Computed values

ZrNi2Zn20 (Fd-3m)
functional: r²SCAN
mean Bader charge (Zr): 1.39 e
mean Bader charge (Ni): -0.46 e
mean Bader charge (Zn): -0.02 e

cubic MnNiPdGa (F-43m, no. 216)
functional: r²SCAN
mean Bader charge (Mn): 0.79 e
mean Bader charge (Ni): -0.32 e
mean Bader charge (Pd): -0.82 e
mean Bader charge (Ga): 0.35 e

orthorhombic LiCl·H2O (Cmcm, no. 63)
functional: r²SCAN
mean Bader charge (Li): 0.91 e
mean Bader charge (O): -1.30 e
mean Bader charge (H): 0.61 e
mean Bader charge (Cl): -0.84 e

tetragonal Y4ZrCo5 (P4/mmm, no. 123)
functional: r²SCAN
mean Bader charge (Y): 1.42 e
mean Bader charge (Zr): 1.30 e
mean Bader charge (Co): -1.40 e

orthorhombic PdAgAu6 (Amm2, no. 38)
functional: r²SCAN
mean Bader charge (Pd): 0.08 e
mean Bader charge (Ag): 0.32 e
mean Bader charge (Au): -0.07 e

Ca2Pd5Zn5 (Pmmm)
functional: r²SCAN
mean Bader charge (Ca): 1.43 e
mean Bader charge (Pd): -0.70 e
mean Bader charge (Zn): 0.12 e

NaZnUN3 (P21/m)
functional: r²SCAN
mean Bader charge (Na): 0.85 e
mean Bader charge (Zn): 1.06 e
mean Bader charge (U): 2.49 e
mean Bader charge (N): -1.47 e

RbVO2(SO4) (P212121)
functional: r²SCAN
mean Bader charge (Rb): 0.92 e
mean Bader charge (V): 2.30 e
mean Bader charge (S): 4.04 e
mean Bader charge (O): -1.21 e